Calculated properties

[r2SCAN] Sc8C2O (C2/m, No. 12): density of electronic states g(E) within roughly 0.4 eV on either side of the Fermi level = 0.983 states/eV per atom